DFT results

formula  space group  theory  remark  ΔE$_f$ [eV/atom]
intermetallic HfPdCuGa  F$\bar{4}$3m  DFT-HSE06  doubtful: it includes the strain energy of another functional's geometry  -0.61
ordered Ga$_{1.5}$Al$_{0.5}$NP  Cm  AM05  doubtful: it includes the strain energy of another functional's geometry  -0.36
InSnCrF$_6$ (indium tin chromium fluoride)  P3  rVV10  -  -2.44
LuAlBr5Cl  P1  PET-OMat-S+D3(BJ) (machine-learned potential)  -  -1.83
MgZn$_2$Sb$_2$ (magnesium zinc antimonide)  P$\bar{3}$m1  DFT-PBEsol  -  -0.11
MoPbO$_2$ (molybdenum lead oxide)  C2/m  DFT-HSE06  doubtful: it includes the strain energy of another functional's geometry  -1.18
GaIn4As5  Cm  r2SCAN+D4+SOC  doubtful: it includes the strain energy of another functional's geometry  -0.38
Al5GaSn  P4/mmm  r2SCAN+SOC  -  0.20
ordered Mg$_{0.5}$Cd$_{0.25}$Zn$_{0.25}$Se  Cm  r2SCAN+D3(BJ)-ATM  doubtful: it includes the strain energy of another functional's geometry  -1.11
Sc$_2$Ni$_4$BCSi$_2$  Amm2  DFT-r2SCAN  -  -0.56
HfSe (hafnium selenide)  F$\bar{4}$3m  DFT-r2SCAN  -  -0.46
RuPdGa2  Fm-3m  DFT-HSE06  -  -0.61